gas-phase reaction Cu(NMe2) → Cu + NMe2 | r²SCAN-D4//PBE0-D3(BJ) (remark: not checked against measurements) | BDE at 298 K: 189.8 kJ/mol
Ta2C (P-3m1), Ru migration by the vacancy mechanism, on Ta's site, paired with a vacancy of Ta | r2SCAN (remark: this method missed its lab check; a structure wasn't relaxed in its final electronic state) | diffusion activation energy at constant vacancy concentration: 2.70 eV
low-density amorphous InGaZnO4 (5.53 g/cm³), Zn atom (bonded to 4 O; 3.55 Å from the defect) at an O vacancy (charge +2; the missing O was bonded to 2 In, 1 Ga and 1 Zn; nearest metals Zn at 2.2 Å, In at 2.5 Å, In at 2.6 Å, Ga at 3.0 Å and Ga at 3.3 Å) | LAK on r²SCAN geometries (remark: such values missed their lab check; a learned potential made the glass; includes a lasting rearrangement of the glass) | ⁶⁷Zn quadrupolar coupling constant C_Q: 20.5 MHz
clean NiAl(110), S atom (bonded to 2 Ni and 2 Al of the surface) of reacted SF4 (split into S (on Al and Ni), 2 × F (on Al and Ni) and 2 × F (on Al)), 1.08 nm⁻² coverage | PBEsol ΔSCF on r²SCAN+rVV10 geometries (remark: not checked against measurements; other products may be lower) | S 2p3/2 BE shift from S with 4 bonded F neighbors in SF4 vapor (WF of the adsorbate-free surface added): -10.68 eV
TiSi2 (Fddd), free-standing 0.43 nm thick (001) film, with a the shortest axis and c the longest, 2 atomic layers | r2SCAN (remark: not checked against measurements) | per-atom excess energy E_exc vs. bulk (0 K): 0.782 eV atom⁻¹ | excess energy per unit nominal surface area at 0 K: 1.91 J m⁻²
bare (110) face of tungsten, reaction Si2Cl6 → Si(SiCl3)Cl2* + Cl* at a full inhibitor layer of (dimethylamino)trimethylsilane (bound by SiMe3(NMe2) → SiC5H14N* + ½ H2; 2.0 per nm²), A = 1.48 nm² per cell | r²SCAN+rVV10 (remark: not checked against measurements; from a constrained structure, not a true saddle; the inhibitors move aside, over an unknown barrier; the top may be a constrained point on the way into the layer) | ΔE‡ relative to the separated reactants: 0.44 eV | transition-state destabilization by the inhibitor (positive if raised), inhibited minus uninhibited surface at their respective best sites: 1.18 eV
adsorbed CH on Rh(211) with preadsorbed O at 16.9 atoms/nm², in-plane cell area 1.07 nm² | r²SCAN+rVV10//rev-vdW-DF2 (remark: the same calculation in rev-vdW-DF2 missed its lab check on clean surfaces; the surface itself rearranges; an adsorbed state may be short-lived; the layer has a lower arrangement that the search missed; may include a further rebuilding of the surface; the layer is metastable; the slab's lower magnetic state isn't used) | formation energy w.r.t. CH4(g) + H2(g): 1.06 eV | ΔΔE_ads vs. clean surface (positive = weaker binding): 0.56 eV
model SiOCH: methylated a-SiO2, 2.8 Si-CH3 nm⁻², 1.4 OH nm⁻², reaction C-H* + RuO4 → C-(RuO4·H)* at a full inhibitor layer of bis(dimethylamino)dimethylsilane (bound by SiMe2(NMe2)2 + H* → SiC4H12N* + C2H7N; 0.7 per nm²), A = 1.45 nm² per cell | r²SCAN+rVV10 (remark: one patch of a glass that a learned potential made; the slab may have a lower form) | interatomic distance between the reacting hydrogen and oxygen atoms at the transition state: 1.16 angstrom | interatomic distance between the reacting oxygen and carbon atoms at the transition state: 2.21 angstrom | interatomic distance between the reacting carbon and hydrogen atoms at the transition state: 1.42 angstrom
clean NiSi(010) slab (Miller indices referred to the Pnma cell with b shortest), surface Ni atom (bonded to 5 Si, and to In of the adsorbate; 0.1 Å below the adsorbate-free surface's top heavy atom) beside intact adsorbed InMe3, 0.89 nm⁻² coverage | RPBE ΔSCF on r²SCAN+rVV10 geometries (remark: its lab check passed, but had no case like this; the thin slab distorts; the surface is metastable, as it has a lower form; partly dissociated, with a bond stretched by over 18%; its calibration, in a metal, may not carry over; at best metastable, as a reacted form is lower) | EB(Ni 2p3/2) (EF = 0, calibrated to one experimental line): 853.13 eV
2×1-reconstructed Si(001), otherwise H-terminated, reaction SiCl3* + H* → SiCl2* + HCl(g) (elimination from an adsorbed fragment; the group's Cl leaves with the other site's H, and its Si atom bonds to that site) at neighbouring atoms of two dimers in one row (Ge-SiCl3 and Ge-H), A = 2.36 nm² per surface cell | RPBE//r²SCAN+rVV10 (remark: not checked against measurements) | activation energy: 2.49 eV | barrier for the back reaction of the adsorbed products: 1.00 eV
gas-phase dissociative ionization e⁻ + Mo(MeCp)(CO) → Mo(CO)⁺ + MeCp + 2 e⁻ | r²SCAN-D4//ωB97X-D3(BJ) (remark: not checked against measurements; a ground state's spin is unsure) | thermochemical threshold at 0 K: 10.42 eV
β-Ga2O3 (space group C2/m) doped with 1.6×10²¹ cm⁻³ Cl (2.78% substitution on the O sublattice), periodic supercell, dopant charge state q = 0, site next to 3 Ga (1 on tetrahedral sites), undoped r2SCAN cell parameters, site point group m, SOC not included | TASK on r²SCAN geometries (remark: the same calculation in HSE06 missed its lab check) | calculated energy gap change due to doping, between the band edges of host character: -0.051 eV
cubic C (carbon) (Fd-3m), arsenic interstitial defect, q = +2, S = 1/2, n_def = 1 × 10²⁰ cm⁻³, no scattering by free electrons or holes | r²SCAN + T-matrix and Boltzmann transport (remark: this method missed its lab check on dopants that give free carriers; leaves out scattering by the defect's spin or reorientation) | reduction in lattice thermal conductivity at room temperature: 84 % | defect contribution to the thermal resistivity at room temperature: 2.2 m K/kW
near-interface O vacancy with added NH, for a-HfO2 on a-In2O3, in the amorphous HfO2, 1.0 Å away from interface 1 | r2SCAN (remark: one site in one model; a lower structure may be missing; the passivant doesn't stay bonded at the defect; its depth differs with its charge; not checked against measurements) | energy of the passivating reaction with atom exchange against N2 and H2 molecules (negative when exothermic), Fermi level mid-gap in amorphous In2O3: 0.77 eV | passivation reaction energy (negative if exothermic) from NH3, releasing H2, Fermi level at mid-gap of amorphous In2O3: 1.76 eV
2×2 Ga adatom structure of clean GaN(0001), reaction GeH4(g) → GeH3* + H* (dissociative adsorption; GeH3 goes to the Ga rest atom and H to the Ga adatom) at an adatom and the nearest rest atom (bare Ga and bare Ga), A = 1.05 nm² per surface cell | transition-state theory on RPBE//r²SCAN+rVV10 (remark: r2SCAN+rVV10 missed its lab check on barriers) | lg(r/s⁻¹) per free surface site, gas → TS, 1 Torr, 700 °C: -0.3 | lg(r/s⁻¹) per free surface site, gas → TS, 1 Torr, 900 °C: 0.5 | lg(r/s⁻¹) per free surface site, gas → TS, 1 Torr, 1100 °C: 1.0
a-HfO2 functionalized with OH at 6.7 groups/nm², surface Hf atom (bonded to 6 O, and to N of the adsorbate; 3.2 Å below the adsorbate-free surface's top heavy atom) beside intact adsorbed NH3, 0.84 nm⁻² coverage | r²SCAN ΔSCF on r²SCAN+rVV10 geometries (remark: its lab check passed, but had no case like this; one small patch, and a learned potential made the glass; its calibration, in a metal, may not carry over; less sure for a transition metal in a compound) | Hf 4f7/2 XPS peak position on a binding-energy scale zeroed at the adsorbate-free surface's vacuum level and calibrated with one measured line: 20.77 eV
N on O's site in amorphous In-Ga oxide (In:Ga = 1:2), at an O site originally bonded to Ga at 1.94 Å, Ga at 1.97 Å, In at 2.19 Å, Fermi level at the conduction band minimum, against ½N2 and ½O2 | DD-PBE0 (remark: a learned potential made the glass; not checked against measurements, and a related check on crystals missed; a single hole may be bound too weakly; one site in one model) | defect formation energy, q = 0: 4.74 eV
amorphous TiO2 network, reaction Ti-O + H2O → Ti-OH + H-O of one molecule with one Ti-O bond, attack on the Ti of an TiO5 unit at one 1.92 Å bond chosen for a low saddle point, leaving O shared by 3 Ti at 105° and 114° to that bond | r²SCAN on r²SCAN+rVV10 geometries (remark: the same calculation in r2SCAN+rVV10 missed its lab check on reaction energies; a learned potential made the glass; other bonds change too; the search is unsure in glasses with a metal; the attacked bond doesn't fully break) | overall reaction energy from the free gas molecule and guest-free glass to the product (negative if downhill): -0.33 eV
alpha-Al2O3 (R-3c), N on O's site next to N on O's site, charge +1, spin 1/2, about C1 symmetry, nucleus: N with 1 N at 1.42 Å and 3 Al at 1.86 to 2.01 Å, part of the defect, 1.42 Å from the atom with the most spin | HSE06 | ¹⁴N HFC principal value Aii (lowest in magnitude): -9.62 MHz | intermediate-magnitude principal value of the ¹⁴N hyperfine tensor: -10.2 MHz | ¹⁴N HFC tensor principal value of greatest magnitude: 32.8 MHz | core-polarization contribution to the ¹⁴N isotropic hyperfine coupling constant: -13.1 MHz
splitting of chemisorbed CH3NH into adsorbed CH3N and a hydrogen adatom on Al-terminated RuAl(100) | harmonic transition-state theory on optB88-vdW//rev-vdW-DF2 (remark: the same calculation in rev-vdW-DF2 missed its lab check on barriers) | log10 of the forward rate constant in s⁻¹ at 200 °C: 0.6 | log10 of the forward rate constant in s⁻¹ at 300 °C: 2.9 | log10 of the forward rate constant in s⁻¹ at 400 °C: 4.6 | lg(k_rev/s⁻¹) at 300 °C, site-normalised, unit coverages: 6.1
cleavage of adsorbed RuO(chd) into surface-bound RuO and chd fragments on Ru(10-11), chd: 1,3-cyclohexadiene | optB88-vdW//rev-vdW-DF2 (remark: this method puts whole depositions too far uphill) | reaction energy with each species adsorbed separately: -0.06 eV
4H-carborundum, substitutional boron on the silicon site adjacent to a carbon self-interstitial, 4H polytype, charge 0, spin 1/2, on the hexagonal site of Si, about Cs symmetry, nucleus: C with 1 B at 1.46 Å and 2 C at 1.52 Å, part of the defect and with the most spin | r²SCAN on HSE06 geometries | Voronoi spin population of the atom: 0.600 electrons
[CrO3F2]2- in aqueous media, trigonal bipyramidal, S = 0 | B3LYP-D4/C-PCM with 12 explicit outer waters | average Cr–F bond length: 1.964 angstrom | Cr–oxo bond length (avg.): 1.613 angstrom | count of donated hydrogen bonds to outer-sphere water: 0.00 | total number of HBs accepted from the outer solvating waters: 8
dimer-reconstructed Si(100)-(2×1) surface with each dimer atom capped by one H, etch step (*O)(*Si)(*SiH)SiH + HCl(g) → (*O)(*Si)SiHCl + *SiH2 (HCl breaking the Si-Si dimer bond; O inserted in one of its back bonds), surface area of 1.18 nm² per cell | transition-state theory on ωB97M-V//r²SCAN+rVV10 (remark: r2SCAN+rVV10 missed its lab check on barriers) | log10 of the pseudo-first-order rate constant in s⁻¹ per free site, from the gas at 1 Torr and 25 °C: -20.9 | log10 of the pseudo-first-order rate constant in s⁻¹ per free site, from the gas at 1 Torr and 250 °C: -10.5 | log10 of the pseudo-first-order rate constant in s⁻¹ per free site, from the gas at 1 Torr and 600 °C: -4.9 | log10 of the unimolecular rate constant in s⁻¹ at 25 °C, adsorbed state to transition state: -15.8 | log10 of the unimolecular rate constant in s⁻¹ at 250 °C, adsorbed state to transition state: -3.6 | log10 of the unimolecular rate constant in s⁻¹ at 600 °C, adsorbed state to transition state: 2.9